Calculated properties

Compound, Symmetry, Case, Theory, Remark, Result
surface obtained by adding 1.2 Br atoms per nm² to bare Mo(110), -, "recoil ejection of MoBr from the surface, MoBr kicked as a unit along the outward surface normal, shared ligands included, bound by 10 Mo-Mo and 2 Br-Mo bonds, Mo 2.09 Å below the topmost atom, 0.84 nm² supercell, T = 0 K, one 9.467 eV recoil trajectory", r2SCAN molecular dynamics, -, net potential-energy increase ΔE_p after 172.03 fs 7.53 eV; net potential-energy increase ΔE_p after 232.03 fs 7.82 eV; net potential-energy increase ΔE_p after 316.03 fs 8.13 eV
diplatinum silicide (Pt2Si), I4/mmm, "freestanding nanowire (growth direction [110], diameter 0.65 nm), 12 atoms per unit cell, composition Pt8Si4, T = 300 K, transport along the wire axis", RPBE on rescaled r2SCAN geometries, "not checked against measurements; partly reconstructed from the ideal cut; gapped, so only thermal carriers conduct and the value is very unsure", conductance in the ballistic limit 1.31 G₀; ballistic electrical conductance divided by cross-section area 0.298 ×10¹⁵ S/m²; conductance per unit cross section relative to bulk in the ballistic limit 0.560; (σ/τ)/(σ/τ)_bulk at equal constant τ 0.284
an O vacancy near the interface of amorphous La2O3 on amorphous SiO2, -, "4.9 Å into the amorphous La2O3 from interface 1, at a site bonded to 4 La", HSE, one site in one model; the glass itself may hold the carrier; includes a wider rearrangement of the stack; not converged with the cell's size; a lower structure may be missing; this method missed its lab check; includes rebonding, "vertical transition level relative to the a-La2O3 valence band maximum, q = +2 → +1 4.53 eV; E_rel (q: +2 → +1, after the vertical transition) 0.78 eV; vertical transition level relative to the a-La2O3 valence band maximum, q = +1 → +2 2.87 eV; E_rel (q: +1 → +2, after the vertical transition) 0.88 eV; offset ΔQ of the potential energy minima in the configuration coordinate diagram, +2/+1 6.8 amu^½ Å"
hydroxylated (001) surface of monoclinic HfO2 with 7.6 bridging OH groups per nm², -, "O atom (bonded to C, and to Hf of the surface) of intact adsorbed acetylacetone (enol), coverage = 0.95/nm2", PBEsol ΔSCF on r2SCAN+rVV10 geometries, "not checked against measurements; at best metastable, as a reacted form is lower", ΔBE(O 1s) relative to gas-phase acacH (O bonded to C) -0.37 eV
CH3CHCH* → CH2CHCH* + H* on the Al-terminated Ni2Al3(10-11) surface, -, -, harmonic transition-state theory on RPBE//rev-vdW-DF2, -, "decadic logarithm of the forward rate coefficient in s⁻¹ at 200 °C 2.0; decadic logarithm of the forward rate coefficient in s⁻¹ at 300 °C 3.9; decadic logarithm of the forward rate coefficient in s⁻¹ at 400 °C 5.2; log10 of the reverse rate constant in s⁻¹ at 300 °C, per site at unit coverages -0.4"
wurtzite GaN, P63mc, "Sc on Ga's site next to interstitial F, net spin 1 μB at charge 0 and 0 μB at charge -1", r²SCAN, "one charge is never the lowest (negative U); such barriers missed their lab check, and real ones can be far lower", "ΔE_b for electron capture, q = 0 (classical, from potential energy curves along the configuration coordinate) 0.06 eV"
"rearranged form of amorphous Al2O3 with OH, after replacing 5.4 OH per nm² by Cl", -, "reaction OH(surface) + HCl(g) → Cl(surface) + H2O(g), 1.11 nm² cell", HSE06//r2SCAN+rVV10, "not checked against measurements; a rebuilt layer, which a real surface needn't reach; one patch of a glass that a learned potential made", "avg. reaction energy, initial coverage 3.6 nm⁻², final coverage as stated 0.37 eV"
bare h-La2O3(0001), -, "band of the La-O stretch of O bonded to La and Mo (mixed with the antisymmetric La-O stretch of O bonded to three La and Mo; the lower in wavenumber of 2 such; 2 modes per cell) at the reacting site after the step MoO2Cl2 → MoO2Cl* + Cl*, in-plane cell area of 1.2 nm²", r2SCAN+rVV10, not checked against measurements; the product may have lower forms, "infrared intensity I_⊥ (per cell, field perpendicular to the surface plane) 2.1 km/mol"
H interstitial in 3:1:2 (In:Si:Zn) amorphous In-Si-Zn oxide, -, -, r²SCAN, a learned potential made the glass; not checked against measurements; the RPA puts such levels lower in energy, standard deviation over sites of the (+1/-1) transition level (only hydride configurations counted for charge -1) 0.28 eV
"transition state 1 of aqueous Si-Ge bond cleavage in SiH(GeH3)(OH)-GeH3, modelling SiGe, by HF2⁻ as the attacking anion with NH4⁺ as the cation", -, "3 further explicit waters, etchant at 1 mol/L, its parts already together, associative path; at this point: Si-F forms", ωB97M-V/SMD//B3LYP-D4, -, Wiberg bond index of the Si–Ge bond to the leaving group 0.95; partial charge on the central Si from IAO population analysis 0.78 e; IAO charge on the leaving Ge 0.20 e; Wiberg bond index (WBI) for the incipient Si–F bond 0.14
amorphous indium zinc oxide with an atomic In:Zn ratio of 5:1, -, "O atom (bonded to 4 In at 2.13 to 2.32 Å), melt-quench model no. 5, without defects", r²SCAN, such values missed their lab check; a learned potential made the glass, nuclear quadrupole coupling constant C_Q of ¹⁷O -3.38 MHz; EFG asymmetry parameter η 0.70
monoclinic zirconia, P21/c, "substitutional Mn on the Zr site, spin magnetic moments of 1 and 2 μB in charge states +2 and +1, respectively", HSE, "the spin is unsure; may be a broken-symmetry spin state; a real capture probably passes through an excited state; the host also self-traps holes; such barriers missed their lab check, and real ones can be far lower", "height of the crossing point above the initial-state minimum in the configuration coordinate diagram, hole capture at q = +1 0.08 eV; hole capture barrier from Marcus theory (initial charge state +1) 0.08 eV"
Ga dangling bond back-bonded to three N atoms near the interface of SiO2 on the polar faces of Al0.25Ga0.75N, -, "0.6 Å into the Al0.25Ga0.75N from interface 1, the metal face, (0001), of Al0.25Ga0.75N against SiO2, total charge 0, reaction: among the atoms of Ga• + NH3, a step that breaks N-H and forms Ga-H", HSE, one path at one site in one model; not checked against measurements, "E_IS relative to neutral DB + NH3(g) -1.01 eV; final-state energy, E_FS, with the bare neutral dangling bond and NH3 in the gas phase as the energy zero 0.43 eV"
non-crystalline GeSe2, -, "one CO molecule, most stable site in a single supercell, center 3.2 Å from the nearest unperturbed host atom, shortest guest–host distance d(C–Se) = 3.22 Å", PBE0-D3(BJ) on r2SCAN+rVV10 geometries, not checked against measurements; a learned potential made the glass, "solution energy E_sol (gas-phase reference, negative = bound) -0.23 eV"
Cl on O's site in amorphous In-Ga oxide (In:Ga = 2:1), -, "at an O site originally bonded to Ga at 1.87 Å, Ga at 1.89 Å, In at 2.41 Å, In at 2.47 Å", HSE06 (relaxed in HSE06), a learned potential made the glass; not checked against measurements; one site in one model; includes a lasting rearrangement of the glass, "ΔE for filling V_O with ½Cl2 (q = 0 → +1, E_F = E_CBM, negative if favorable) -2.16 eV"
zinc-blende gallium phosphide, -, "P-on-Ga antisite defect, charge +1, spin 1/2, about C3v symmetry, nucleus: Ga with 4 P at 2.36 to 2.37 Å, 9.86 Å from the atom with the most spin, mean of 3 alike", PBEsol on HSE06 geometries, -, net spin within the atom's Voronoi cell 0.005 electrons